1T-SnSeS, point defect Sᵢ
functional: r2SCAN+rVV10 with HSE06 band edges
remark: further charges may be stable
transition level above valence band (+2/0): 0.57 eV
transition level below conduction band (+2/0): 1.05 eV

Er2 Hf1 S5 (space group Pnma), point defect V_S, 8d site (0.1, 0.04, 0.66)
functional: r2SCAN with HSE06 band edges
remark: further charges may be stable; 4f levels left out
transition level above valence band (+2/+1): 1.70 eV
transition level below conduction band (+2/+1): 0.38 eV

potassium bismuth sulfide (space group R-3m), point defect Biᵢ
functional: r2SCAN+rVV10 with HSE06 band edges
remark: further charges may be stable
transition level above valence band (+3/+1): 0.94 eV
transition level below conduction band (+3/+1): 1.19 eV

Sc2CF2 (space group P-3m1), B on C's site
functional: DFT-HSE06
transition level above valence band (+1/0): 0.65 eV
transition level below conduction band (+1/0): 1.20 eV
transition level below conduction band (0/-1): 0.70 eV

Na2Ca3B5O8(SO4)2(OH)2Cl (space group C2/c), Cl vacancy
functional: DD-RSH-CAM
transition level above valence band (+1/-1): 6.98 eV
transition level below conduction band (+1/-1): 3.07 eV

Ge1 Mg6 O8 (space group Fm-3m), point defect Sb_Ge
functional: DFT-HSE06
remark: further charges may be stable
transition level above valence band (+1/-1): 5.47 eV
transition level below conduction band (+1/-1): 0.72 eV

tetragonal LaVO4 (space group I41/amd), interstitial O
functional: r2SCAN with HSE06 band edges
transition level above valence band (+1/0): 0.95 eV
transition level below conduction band (+1/0): 3.64 eV
transition level above valence band (0/-2): 3.36 eV
transition level below conduction band (0/-2): 1.23 eV

Ba1 Cu1 F1 Se1 (space group P4/nmm), point defect F_Se
functional: r2SCAN with HSE06 band edges
remark: further charges may be stable
transition level above valence band (+1/-1): 1.08 eV
transition level below conduction band (+1/-1): 1.46 eV

Ga1 Lu5 S9 (space group P-1), point defect Ga_S, 2i Wyckoff site with reduced coordinates (0.35, 0.68, 0.28)
functional: DD-RSH-CAM
remark: further charges may be stable
transition level above valence band (+3/+2): 1.43 eV
transition level below conduction band (+3/+2): 1.87 eV
transition level above valence band (+2/+1): 1.73 eV
transition level below conduction band (+2/+1): 1.57 eV
transition level above valence band (+1/-1): 2.91 eV
transition level below conduction band (+1/-1): 0.40 eV

Bi6 O12 Te1 (space group R-3), point defect Te_Bi
functional: DFT-HSE06
transition level above valence band (+1/-1): 2.18 eV
transition level below conduction band (+1/-1): 1.35 eV

ZnSnAsP (space group I212121), O on P's site
functional: r2SCAN with HSE06 band edges
transition level above valence band (+1/-1): 0.66 eV
transition level below conduction band (+1/-1): 0.47 eV

Mg2Si2AsP3 (space group C2), As vacancy
functional: r2SCAN with HSE06 band edges
transition level above valence band (0/-1): 1.30 eV
transition level below conduction band (0/-1): 0.63 eV

Mg1 S3 Zn2 (space group Imm2), point defect Li_Mg
functional: DD-RSH-CAM
remark: further charges may be stable
transition level above valence band (+1/0): 0.66 eV
transition level below conduction band (+1/0): 3.86 eV
transition level above valence band (0/-1): 0.71 eV
transition level below conduction band (0/-1): 3.81 eV

GaVO4 (space group C2/m), V vacancy
functional: DFT-HSE06
transition level above valence band (+3/+2): 0.82 eV
transition level below conduction band (+3/+2): 2.89 eV
transition level above valence band (0/-1): 1.76 eV
transition level below conduction band (0/-1): 1.95 eV

Ca2Mg2GeSi (space group P4mm), Mg vacancy
functional: r2SCAN with HSE06 band edges
transition level above valence band (0/-1): 0.01 eV
transition level below conduction band (0/-1): 0.48 eV
transition level above valence band (-1/-2): 0.04 eV
transition level below conduction band (-1/-2): 0.45 eV

lithium indium diselenide (space group Pna2₁), point defect F_Se, position 4a, x/a = 0.08, y/b = 0.12, z/c = 0.37
functional: DFT-HSE06
transition level above valence band (+1/-1): 1.73 eV
transition level below conduction band (+1/-1): 0.93 eV

alpha-quartz SiO2 (space group P3221), F on O's site next to a vacancy of Si
functional: PBE0
remark: F_O–v_Si(-3) may not be converged
transition level above valence band (-2/-3): 5.26 eV

wurtzite-stannite copper cadmium tin sulfide, point defect Mg_Cu
functional: r2SCAN with HSE06 band edges
transition level above valence band (+1/0): 1.12 eV
transition level below conduction band (+1/0): 0.01 eV

Au1 Cu1 Se4 (space group P2₁/m), point defect Hᵢ
functional: DD-RSH-CAM
transition level above valence band (+1/0): 0.38 eV
transition level below conduction band (+1/0): 0.02 eV

ordered Hf₀.₅Zr₀.₅O₂ (space group Pc), (Al_Hf + Al_Hf) complex, atomically ordered alloy
functional: DFT-r2SCAN
remark: the host may rearrange around Al_Hf–Al_Hf(0)
transition level above valence band (0/-2): 0.83 eV

Ag1 Cu1 Hg1 Se4 Si1 (space group I-4), point defect V_Ag
functional: DFT-HSE06
transition level above valence band (0/-1): 0.04 eV
transition level below conduction band (0/-1): 0.81 eV

O20 Sn9 Ti1 (space group C2/m), point defect Hᵢ
functional: r2SCAN with HSE06 band edges
remark: further charges may be stable
transition level above valence band (+1/0): 2.83 eV
transition level below conduction band (+1/0): 0.44 eV

Ba2 Bi1 In1 S5 (space group Cmc2₁), point defect Hᵢ
functional: r2SCAN+rVV10 with HSE06 band edges
transition level above valence band (+1/-1): 1.69 eV
transition level below conduction band (+1/-1): 0.59 eV

La2O2(SO4) (space group C2/c), La vacancy
functional: r2SCAN with HSE06 band edges
transition level above valence band (+2/+1): 1.33 eV
transition level below conduction band (+2/+1): 5.46 eV
transition level above valence band (+1/0): 1.37 eV
transition level below conduction band (+1/0): 5.42 eV